dangling bond of O3≡Si• type near the SiO2/Si0.75Ge0.25(001) interface (Si0.75Ge0.25 strained to Si), 3.6 Å into the amorphous SiO2 from interface 2, total charge 0, reaction: Si-H + H2S → Si-SH + H2 | r2SCAN+rVV10 (remark: one path at one site in one model; not checked against measurements) | energy barrier from the initial state to the transition state: 1.70 eV
InAl3As4 in P-43m, platinum substituting for indium (Pt_In), alloy with ordered site occupancies | DFT-HSE06 | zero-phonon line for hole capture in charge state -1: 1.10 eV | Franck-Condon shift dFC for capture of a hole by a center of charge -1: 0.26 eV | average phonon energy ⟨ħω⟩ for hole trapping at a defect of charge -1: 25 meV | Huang–Rhys factor S (lower bound, hole capture, q = -1): 10.1 | ΔEb (classical, nonradiative hole capture, q = -1): 0.69 eV | luminescence peak if a centre of charge -1 captures a hole radiatively: 0.84 eV
Ge(100)(2×1) with two H atoms per dimer (one on each Ge), etch step (*Ge)2GeH2 + H(g) → (*Ge)GeH3 + *Ge• (H• breaking the Ge-Ge back bond; once the site has reacted with 1 H2), cell area 1.28 nm² | HSE06-D3(BJ)//r2SCAN+rVV10 (remark: its k-points omit Γ, so the gap may be too wide) | calculated pre-reaction bandgap of the thin slab with surface states: 1.85 eV | HOMO level of the slab before the etch step (E_vac = 0): -5.12 eV | slab conduction band minimum (CBM) including surface states, relative to vacuum, before reaction: -3.27 eV | calculated band gap of the thin slab with adsorbed products, including surface states: 0.88 eV
the reaction HCOOH* → HCOO* + H* on Ru(10-15) precovered with 2.4 Me-amd per nm², 1.69 nm² cell, Me-amd: N,N'-dimethylacetamidinate | harmonic transition-state theory on r2SCAN+rVV10//rev-vdW-DF2 (remark: the same calculation in rev-vdW-DF2 missed its lab check on clean surfaces' barriers) | log10 of the forward rate constant in s⁻¹ at 200 °C: 12.4 | log10 of the forward rate constant in s⁻¹ at 300 °C: 12.6 | log10 of the forward rate constant in s⁻¹ at 400 °C: 12.7 | log10 of the site-normalized backward rate constant in s⁻¹ at unit coverages, 300 °C: 0.7
fluorinated (111) surface of cubic bixbyite In2O3, 10.1 F atoms/nm², etch step HBr(g) → Br (on 1 In) + H (on 1 O) (HBr splitting its H-Br bond, starting over In and O), 1.78 nm² supercell | r2SCAN+rVV10 (remark: not checked against measurements; no saddle was found; the surface has many forms, and lower ones may exist) | activation barrier relative to the initial state: 0.00 eV
gas-phase ligand exchange Ir(acac)3 + BH3 → IrH(acac)2 + BH2OC(CH3)(CHC(CH3)(O)), acac: acetylacetonate | transition-state theory with Eckart tunneling on PW6B95-D3(BJ)//ωB97X-D3(BJ) (remark: not checked against measurements) | log10 of the bimolecular rate constant in cm³/(molecule·s) at 100 °C (high-pressure limit): -15.7 | log10 of the bimolecular rate constant in cm³/(molecule·s) at 200 °C (high-pressure limit): -15.2 | log10 of the bimolecular rate constant in cm³/(molecule·s) at 300 °C (high-pressure limit): -14.8 | log10 of the bimolecular rate constant in cm³/(molecule·s) at 400 °C (high-pressure limit): -14.5
isolated slab with 8 metal-atom layers built from bulk ferroelectric Pca21 Hf0.5Zr0.5O2 in the (101) orientation, c as the polar axis, Hf layers alternating with Zr layers, each surface carrying 1 adsorbed HCl per 37 Å² | r2SCAN+rVV10 (remark: not checked against measurements; it may have no barrier to the lower form; only metastable) | vertical distance from cation layer 7 to cation layer 8, counted from the surface with positive bound charge: 1.697 Å
dissociation of adsorbed SiH3Cl into adsorbed SiH3 and Cl on Br-covered, Si-terminated tetragonal WSi2(112) (6.4 Br nm⁻²), supercell area of 1.24 nm² | RPBE//rev-vdW-DF2 (remark: the layer has a lower arrangement that the search missed; the surface itself rearranges; the layer rearranges into a higher form than its reference, and a lower one may exist; it binds differently on the clean surface) | ΔETS relative to the clean surface (gas-phase reference for both): 2.32 eV
non-crystalline GaF3, reaction Ga(Me2amd)* + F* + H(Me2amd)(g) → Ga(Me2amd)2* + HF(g) (Me2amd = N,N'-dimethylacetamidinate) at a top Ga atom (originally bonded to 5 F), 1.39 nm² supercell | r2SCAN+rVV10 (remark: not checked against measurements; one site of one small amorphous model) | energy of reaction for ligand uptake: -0.34 eV
CH2OH on EtCp-precovered Rh(111) (1.9 EtCp/nm²), supercell area of 1.57 nm² | r2SCAN+rVV10//rev-vdW-DF2 (remark: the same calculation in rev-vdW-DF2 missed its lab check on clean surfaces; the slab's lower magnetic state isn't used; the clean surface's cell may differ in width) | weakening of adsorption relative to the clean surface (positive if weaker): 0.15 eV
Ti2CN in I4_1/amd, chlorine interstitial (Cl_i), another low site, Cl takes a site of N and pushes that atom out, Cl next to 6 Ti and 7 C and 4 N, one N atom moved from its own site to a site of C, host C displaced off the lattice sites, 0.03 Å from the nearest ideal N site | DFT-r2SCAN (remark: rough, from a coarse k-mesh) | relaxation volume ΔV_rel: 22.2 Å3
AlN in P6_3mc, ordered alloy with Te substituting for 1 of 8 N atoms, wurtzite, charge-neutral Al8N7Te supercell, space group P3m1, uniaxial tension along [0001], other stress components relaxed | RPBE (remark: the structure may change to another form before the highest stress) | Cauchy stress at 20.3% tensile strain: 19.7 GPa | Cauchy stress at 21.6% tensile strain: 18.4 GPa